First-principles data

## aminated (001) surface of monoclinic HfO2 with 3.8 bridging NH2 and 3.8 bridging OH groups per nm², C atom (bonded to H, O and 2 C) of intact adsorbed iPrOH, θ = 0.95 nm⁻²
r2SCAN+rVV10 results
remark: the surface is metastable, as it has a lower form
r(C-H): 1.09 angstrom
r(C-O): 1.44 angstrom
bond length d(C-C): 1.52 angstrom
height above the topmost non-hydrogen atom of the adsorbate-free surface: 2.1 angstrom

## hydroxylated α-cristobalite SiO2(101) (single silanols, 4.9 OH/nm²), C atom (in a molecule with no bond to the surface; bonded to 2 H, O and C; one of 3 alike) of intact adsorbed Sb(OEt)3, θ = 0.61 nm⁻²
r2SCAN+rVV10 results
r(C-H): 1.09 angstrom
r(C-O): 1.44 angstrom
bond length d(C-C): 1.51 angstrom
height above the topmost non-hydrogen atom of the adsorbate-free surface: 2.9 angstrom